Calculations on aqueous [Au(C3H4N2)2(H2O)2]³⁺ (square planar, singlet, ligand bound by 2 ring N, protonated at ring N ×2; ligand, in any protonation state: pyrazole) with B3LYP-D4/C-PCM with no outer waters yield a highest vibrational wavenumber in the harmonic approximation of 3709 cm-1.
With rev-vdW-DF2//r2SCAN+rVV10, we obtain for the reaction Al-N-H* + BCl3 → Al-N-BCl2* + HCl (next cycle's ligand exchange; following N-H* + AlMe3 → N-AlMe2* + CH4 and then N-AlMe2* + NH3 → N-AlMe(NH2)* + CH4 and then N-AlMe(NH2)* + NH3 → N-Al(NH2)2* + CH4; the grafted Al is bonded to one N and two NH2 of the surface) on (0001)-oriented beta-Si3N4 with surface concentrations of 6.0 NH2/nm2 and 6.0 NH/nm2 (cell area 1.50 nm²) (remark: r2SCAN+rVV10 missed its lab check on barriers) an activation energy from the adsorbed state of 0.73 eV, an E_TS relative to the separated reactants of -1.28 eV, a reverse barrier from the adsorbed products of 0.04 eV and an overall energy barrier including desorption (largest rise from any state to a subsequent one) of 1.21 eV.
Calculations on SiMe3(NHSiMe3) adsorbed on bare In0.5Ga0.5As(110) (0.51 intact molecules per nm²) with HSE06-D3//r2SCAN+rVV10 (remark: the same calculation in r2SCAN+rVV10 missed its lab check; the alloy is an ordered stand-in) yield an adsorption energy, negative when adsorption is favourable of -1.18 eV.
Calculations on a Ga atom (bonded to 4 O; 3.88 Å from the defect) at an O vacancy with one H 2.7 Å away (charge -1; as H on metal; the missing O was bonded to 2 In and 2 Zn; the metals nearest to the vacant site are In at 1.7 Å, Zn at 1.9 Å, In at 2.0 Å, Zn at 2.7 Å and Ga at 3.6 Å) in amorphous In-Ga-Zn oxide (In:Ga:Zn = 5:1:6) with DFT-r2SCAN (remark: not checked against measurements; a learned potential made the glass; it may ionize in a larger cell; metals trap two of the electrons, and in HSE06 such forms are almost never as stable as charge +1; without the cell's charged background, about 0.2 eV higher per unit of positive charge; with the core hole its sign may differ) yield a Ga 1s XPS binding energy shift (initial-state approximation) referenced to the mean of all Ga sites in the defect-free film of 0.10 eV and an initial-state ΔBE(Ga 1s) vs. the same atom without the defect of 0.13 eV.
With ωB97M-V//ωB97X-D3(BJ), we obtain for the gas-phase dissociation Pt(NH2)(acac)⁻ → Pt(acac)⁻ + NH2 (acac: acetylacetonato) (remark: not checked against measurements) a D(0 K) of 3.52 eV.
With ωB97X-D3(BJ), we obtain for gaseous Cr(C6H6)(CO)2⁺ (quartet, cation of: (benzene)dicarbonylchromium) a zero-point energy of 3.291 eV.
With RPBE on rescaled rev-vdW-DF2 geometries, we obtain for Cl in-diffusion at Si-terminated TaSi2(10-12) (1.0 Cl atoms per nm², from the lowest-energy adsorption site to the lowest-energy subsurface site at depth ≤ 2.15 Å) (remark: not checked against measurements; a host atom moved far off its site; the saddle leads to a state with a displaced host atom) an overall energy barrier without zero-point correction of 6.85 eV.
Calculations on the Sb(NCO)2⁻ + NCO channel of dissociative attachment to Sb(NCO)3 in the gas phase with ωB97M-V//ωB97X-D3(BJ) (remark: not checked against measurements) yield a reaction threshold energy from thermochemistry at 0 K of 1.26 eV.